r2SCAN+U gives CuO6P2 [No. 15] an energy above hull of 35 meV/atom and a density of 2.84 g/cm³.
r2SCAN gives CaRu2Ga3 [Cmcm] a plasma frequency of 3.71 eV, a rms Fermi velocity of 4.64 ×10⁵ m/s, a resistivity times mean free path of 17.6 ×10⁻¹⁶ Ω m², a lowest plasma frequency of 2.71 eV, a highest plasma frequency of 4.13 eV and a resistivity times mean free path along best axis of 13.7 ×10⁻¹⁶ Ω m².
r2SCAN predicts that Ba2Mn2S5 [No. 12] has a mean Bader basin volume (Ba) of 26.8 Å³, a mean Bader basin volume (Mn) of 11.2 Å³ and a mean Bader basin volume (S) of 28.7 Å³.
r2SCAN predicts that CuGaHfPt [No. 216] has a states at the Fermi level of 0.30 per eV per atom.
r2SCAN gives YSc2GeC [P4/mmm] a states at the Fermi level per eV per atom of its element (Y 4d) of 0.59, a states at the Fermi level per eV per atom of its element (Sc 3d) of 0.79, a states at the Fermi level per eV per atom of its element (Ge 4s) of 0.006, a states at the Fermi level per eV per atom of its element (Ge 4p) of 0.017 and a states at the Fermi level per eV per atom of its element (C 2p) of 0.036.
r2SCAN gives Bi5K3O24P6 [No. 15] a mean Bader charge (K) of 0.89 e, a mean Bader charge (Bi) of 2.15 e, a mean Bader charge (P) of 3.86 e and a mean Bader charge (O) of -1.52 e.
r2SCAN predicts that GdRu2Si2 [No. 139] has an electrons per atom (filled shells, Si 3p) of 2.7 and a band centre from the Fermi level (filled shells, Si 3p) of -3.51 eV.
r2SCAN predicts that Ge2Na3PaSe6 [No. 12] has a r2SCAN gap without the coupling of 1.28 eV.
r2SCAN+rVV10 predicts that K2LaPrS4 [No. 10] has a mean electron mass of 0.66 m_e.
r2SCAN gives NiScY2 [No. 44] a volume of 24 Å³/atom.
r2SCAN+rVV10 gives SrScSb [P4/nmm] an electrons per atom (filled shells, Sc 3d) of 2.0, a band centre from the Fermi level (filled shells, Sc 3d) of -1.64 eV, an electrons per atom (filled shells, Sb 5s) of 1.7, a band centre from the Fermi level (filled shells, Sb 5s) of -9.96 eV, an electrons per atom (filled shells, Sb 5p) of 4.5 and a band centre from the Fermi level (filled shells, Sb 5p) of -3.16 eV.
r2SCAN predicts that HfWGa [Pmmn] has a resistivity times mean free path along worst axis of 25.4 ×10⁻¹⁶ Ω m².
r2SCAN predicts that Mo3RhV4 [No. 47] has an electrons per atom (filled shells, V 3d) of 3.8, a band centre from the Fermi level (filled shells, V 3d) of -2.03 eV, an electrons per atom (filled shells, Mo 4d) of 5.4, a band centre from the Fermi level (filled shells, Mo 4d) of -2.39 eV, an electrons per atom (filled shells, Rh 4d) of 8.2 and a band centre from the Fermi level (filled shells, Rh 4d) of -3.70 eV.
r2SCAN predicts that CoPd12Pt3 [No. 123] has a site moments (Co) of 2.37 μB.
r2SCAN predicts that Ba2GePtRh [No. 129] has a unscreened plasma energy of free electrons of 2.33 eV, a least unscreened plasma energy over polarisations of 1.13 eV, a lowest plasmon of 10.13 eV, a sunlight absorbed by an opaque piece of 58 %, a daylight through a 10 nm film of 42 % and a width of hyperbolic range of 0.00 eV.
r2SCAN predicts that RhPt2Cu [R-3m] has a states at the Fermi level per eV per atom of its element (Rh 4d) of 1.82, a states at the Fermi level per eV per atom of its element (Pt 5d) of 0.99 and a states at the Fermi level per eV per atom of its element (Cu 3d) of 0.28.
r2SCAN+rVV10 shifted to the HSE06 gap gives AsBr2Ir [No. 156] a refractive index at 589 nm (across c) of 3.01 and a refractive index at 589 nm (along c) of 2.95.
r2SCAN+rVV10 predicts that Ba6IrO2 [C2/c] has a plasma frequency of 1.19 eV, a rms Fermi velocity of 2.26 ×10⁵ m/s, a resistivity times mean free path of 83.9 ×10⁻¹⁶ Ω m², a lowest plasma frequency of 1.13 eV, a highest plasma frequency of 1.24 eV and a resistivity times mean free path along best axis of 77.6 ×10⁻¹⁶ Ω m².
r2SCAN predicts that Pd8Pt2Sn [No. 12] has a shear modulus of 49.5 GPa, a Young's modulus of 137 GPa, a Poisson ratio of 0.38, a density of 13.4 g/cm³, a hydrostatic bulk modulus of 195 GPa and a universal anisotropy index of 1.9.
r2SCAN gives Cu2C5NH4SBr [No. 7] a mean electron mass of 2.40 m_e.
r2SCAN gives CuLa2Sc [No. 99] a nearest neighbours (Sc–Cu) of 2.77 Å, a nearest neighbours (La–Cu) of 3.20 Å and a nearest neighbours (La–La) of 3.49 Å.
r2SCAN shifted to the HSE06 gap + spin-orbit coupling gives Bi4F13Tl [No. 82] an onset of direct absorption at 1 per μm of 4.75 eV, a calculated onset above band gap of 0.08 eV, an onset of direct absorption at 10 per μm of 5.78 eV, a direct absorption at 589 nm of 0.00 per μm and an efficiency of an ideal solar cell 0.5 μm thick by direct absorption of 0.0 %.
r2SCAN gives PdS4Zr2 [No. 8] an elastic constant (C11) of 83.7 GPa, an elastic constant (C12) of 34.5 GPa, an elastic constant (C13) of 49.6 GPa, an elastic constant (C22) of 145 GPa, an elastic constant (C23) of 50.6 GPa and an elastic constant (C33) of 106 GPa.
r2SCAN predicts that Co3ScSi2 [No. 12] has a magnetisation of 0.12 T and a spin polarisation at Fermi level of 17 %.